According to r2SCAN meta-GGA, Mg2ZrPt5 (I4/mmm, No. 139) has an incompressibility of 179 GPa.